Computed values

Calculations on the (110) facet of ZnNaK2F6 (space group Fm-3m, No. 225) (8.8 Å thick layer) with DFT (r2SCAN) yield a surface energy of 0.49 J/m2.

Calculations on the (100) facet of In2Ag3Au4 (space group C2/m, No. 12) (8.8 Å thick layer) with r²SCAN+SOC yield a surface energy of 0.88 J/m2.

Calculations on the (100) facet of ZnNi4 (space group I4/m, No. 87) (8.3 Å thick layer) with MACE-MPA-0 (machine-learned potential) yield a surface energy of 2.45 J/m2.

Calculations on the (11-20) surface of RbHgTlCl6 (space group P312) (13.6 Å film) with HISS (remark: doubtful: it includes the strain energy of another functional's geometry) yield a surface energy of 0.04 J/m2.

Calculations on the (100) facet of AgPS (space group Pnma, No. 62) (5.9 Å thick layer) with optB88-vdW (remark: doubtful: it includes the strain energy of another functional's geometry) yield a surface energy of 0.40 J/m2.

Calculations on the (110) facet of m-hafnia (7.2 Å thick layer) with hybrid DFT (HSE06) yield a surface energy of 1.42 J/m2.

With DFT (r2SCAN), we obtain for the (100) facet of NbTa7 (space group I4/mmm, No. 139) (11.6 Å thick layer) a surface energy of 2.53 J/m2.

With PET-OMAD-S (machine-learned potential), we obtain for the (010) facet of Ca3BaGe2 (space group Pmc2_1, No. 26) (9.0 Å thick layer) a surface energy of 0.60 J/m2.